Calculated properties

compound  space group  case  theory  remark  result
YNiIn  #189  r2SCAN-relaxed structure  PBEsol + Boltzmann transport with a constant mean free path  the same calculation in r2SCAN missed its lab check; so anisotropic that a polycrystal's value can lie far from the mean  ordinary weak-field Hall coefficient at 295 K (negative if electron-like) (field along a) 1.00 ×10⁻¹⁰ m³/C; ordinary weak-field Hall coefficient at 295 K (negative if electron-like) (field along c) 6.53 ×10⁻¹⁰ m³/C; ordinary weak-field Hall coefficient at 295 K (negative if electron-like) (averaged over directions) 2.84 ×10⁻¹⁰ m³/C
CrB-type SrSi  -  at the r2SCAN equilibrium geometry, lattice constants ordered c < a < b  HSE06 + Boltzmann transport with a constant mean free path  the same calculation in r2SCAN missed its lab check; the mean Hall coefficient's sign depends on the scattering that is assumed; so anisotropic that a polycrystal's value can lie far from the mean  ordinary weak-field Hall coefficient at 295 K (negative if electron-like) (field along a) -22.0 ×10⁻¹⁰ m³/C; ordinary weak-field Hall coefficient at 295 K (negative if electron-like) (field along b) 18.6 ×10⁻¹⁰ m³/C; ordinary weak-field Hall coefficient at 295 K (negative if electron-like) (field along c) -5.10 ×10⁻¹⁰ m³/C; ordinary weak-field Hall coefficient at 295 K (negative if electron-like) (averaged over directions) -2.83 ×10⁻¹⁰ m³/C
NbPdSi  Pnma  r2SCAN structure, axes b < a < c  r2SCAN + Boltzmann transport with a constant mean free path  this method missed its lab check; the bands' parts of the mean Hall coefficient nearly cancel, so unequal scattering could change even its sign  ordinary weak-field Hall coefficient at 295 K (negative if electron-like) (field along a) -2.44 ×10⁻¹⁰ m³/C; ordinary weak-field Hall coefficient at 295 K (negative if electron-like) (field along b) -3.87 ×10⁻¹⁰ m³/C; ordinary weak-field Hall coefficient at 295 K (negative if electron-like) (field along c) -2.39 ×10⁻¹⁰ m³/C; ordinary weak-field Hall coefficient at 295 K (negative if electron-like) (averaged over directions) -2.90 ×10⁻¹⁰ m³/C
AlB2  P6/mmm  r2SCAN structure  LAK + Boltzmann transport with a constant mean free path  the same calculation in r2SCAN missed its lab check  ordinary weak-field Hall coefficient at 295 K (negative if electron-like) (field along a) -1.91 ×10⁻¹⁰ m³/C; ordinary weak-field Hall coefficient at 295 K (negative if electron-like) (field along c) 0.011 ×10⁻¹⁰ m³/C; ordinary weak-field Hall coefficient at 295 K (negative if electron-like) (averaged over directions) -1.27 ×10⁻¹⁰ m³/C
ZrRu3C  #221  r2SCAN-relaxed structure  LAK + Boltzmann transport with a constant relaxation time  the same calculation in r2SCAN missed its lab check on Hall coefficients for a constant mean free path; the mean Hall coefficient's sign depends on the scattering that is assumed  ordinary weak-field Hall coefficient at 295 K (negative if electron-like) 1.82 ×10⁻¹⁰ m³/C
BaCuAs  #194  r2SCAN-relaxed structure  PBEsol + Boltzmann transport with a constant mean free path  the same calculation in r2SCAN missed its lab check; without dispersion, so weakly bound layers or chains may lie too far apart; it has a gap, or nearly one, in some functional, so may be no metal; the mean Hall coefficient's sign depends on the scattering that is assumed; so anisotropic that a polycrystal's value can lie far from the mean  ordinary weak-field Hall coefficient at 295 K (negative if electron-like) (field along a) -52.1 ×10⁻¹⁰ m³/C; ordinary weak-field Hall coefficient at 295 K (negative if electron-like) (field along c) 32.6 ×10⁻¹⁰ m³/C; ordinary weak-field Hall coefficient at 295 K (negative if electron-like) (averaged over directions) -23.9 ×10⁻¹⁰ m³/C
Ca5Au2  C2/c  r2SCAN structure, axes b < c < a  r2SCAN with spin–orbit coupling + Boltzmann transport with a constant mean free path  the same calculation in r2SCAN missed its lab check; the mean Hall coefficient's sign depends on the scattering that is assumed  ordinary weak-field Hall coefficient at 295 K (negative if electron-like) (averaged over directions) -0.190 ×10⁻¹⁰ m³/C
Sr3Hg2  #127  r2SCAN-relaxed structure  r2SCAN + Boltzmann transport with a constant relaxation time  this method missed its lab check on Hall coefficients for a constant mean free path; a lower, magnetic state may exist; the mean Hall coefficient's sign depends on the scattering that is assumed  ordinary weak-field Hall coefficient at 295 K (negative if electron-like) (field along a) 0.394 ×10⁻¹⁰ m³/C; ordinary weak-field Hall coefficient at 295 K (negative if electron-like) (field along c) 1.45 ×10⁻¹⁰ m³/C; ordinary weak-field Hall coefficient at 295 K (negative if electron-like) (averaged over directions) 0.746 ×10⁻¹⁰ m³/C
CaPtSn  #62  at the r2SCAN equilibrium geometry, lattice constants ordered b < a < c  HSE06 + Boltzmann transport with a constant mean free path  the same calculation in r2SCAN missed its lab check; the mean Hall coefficient's sign depends on the scattering that is assumed  ordinary weak-field Hall coefficient at 295 K (negative if electron-like) (field along a) 2.61 ×10⁻¹⁰ m³/C; ordinary weak-field Hall coefficient at 295 K (negative if electron-like) (field along b) -4.05 ×10⁻¹⁰ m³/C; ordinary weak-field Hall coefficient at 295 K (negative if electron-like) (field along c) -4.61 ×10⁻¹⁰ m³/C; ordinary weak-field Hall coefficient at 295 K (negative if electron-like) (averaged over directions) -2.01 ×10⁻¹⁰ m³/C
LiPdGa2  #225  r2SCAN-relaxed structure  HSE06 + Boltzmann transport with a constant relaxation time  the same calculation in r2SCAN missed its lab check on Hall coefficients for a constant mean free path  ordinary weak-field Hall coefficient at 295 K (negative if electron-like) 1.29 ×10⁻¹⁰ m³/C
RhBe  #221  r2SCAN-relaxed structure  PBEsol + Boltzmann transport with a constant relaxation time  the same calculation in r2SCAN missed its lab check on Hall coefficients for a constant mean free path  ordinary weak-field Hall coefficient at 295 K (negative if electron-like) 1.10 ×10⁻¹⁰ m³/C
Ti3Pt5  #72  r2SCAN cell and atomic positions, with b > c > a  r2SCAN + Boltzmann transport with a constant mean free path  this method missed its lab check  ordinary weak-field Hall coefficient at 295 K (negative if electron-like) (field along a) 0.435 ×10⁻¹⁰ m³/C; ordinary weak-field Hall coefficient at 295 K (negative if electron-like) (field along b) 1.41 ×10⁻¹⁰ m³/C; ordinary weak-field Hall coefficient at 295 K (negative if electron-like) (field along c) 3.16 ×10⁻¹⁰ m³/C; ordinary weak-field Hall coefficient at 295 K (negative if electron-like) (averaged over directions) 1.67 ×10⁻¹⁰ m³/C
Chevrel-phase AgMo6S8  -  r2SCAN-relaxed structure  r2SCAN with spin–orbit coupling + Boltzmann transport with a constant relaxation time  the same calculation in r2SCAN missed its lab check on Hall coefficients for a constant mean free path  ordinary weak-field Hall coefficient at 295 K (negative if electron-like) (field along a) -2.39 ×10⁻¹⁰ m³/C; ordinary weak-field Hall coefficient at 295 K (negative if electron-like) (field along c) -1.29 ×10⁻¹⁰ m³/C; ordinary weak-field Hall coefficient at 295 K (negative if electron-like) (averaged over directions) -2.02 ×10⁻¹⁰ m³/C
BaPdGe3  #107  r2SCAN-relaxed structure  r2SCAN + Boltzmann transport with a constant mean free path  this method missed its lab check; the mean Hall coefficient's sign depends on the scattering that is assumed; the bands' parts of the mean Hall coefficient nearly cancel, so unequal scattering could change even its sign  ordinary weak-field Hall coefficient at 295 K (negative if electron-like) (field along a) -1.40 ×10⁻¹⁰ m³/C; ordinary weak-field Hall coefficient at 295 K (negative if electron-like) (field along c) 1.35 ×10⁻¹⁰ m³/C; ordinary weak-field Hall coefficient at 295 K (negative if electron-like) (averaged over directions) -0.481 ×10⁻¹⁰ m³/C
LaAuAl3  #107  r2SCAN-relaxed structure  LAK + Boltzmann transport with a constant mean free path  the same calculation in r2SCAN missed its lab check  ordinary weak-field Hall coefficient at 295 K (negative if electron-like) (field along a) 3.60 ×10⁻¹⁰ m³/C; ordinary weak-field Hall coefficient at 295 K (negative if electron-like) (field along c) 4.09 ×10⁻¹⁰ m³/C; ordinary weak-field Hall coefficient at 295 K (negative if electron-like) (averaged over directions) 3.76 ×10⁻¹⁰ m³/C
fluorite-type NbH2  Fm-3m  r2SCAN structure  r2SCAN + Boltzmann transport with a constant relaxation time  this method missed its lab check on Hall coefficients for a constant mean free path  ordinary weak-field Hall coefficient at 295 K (negative if electron-like) -1.69 ×10⁻¹⁰ m³/C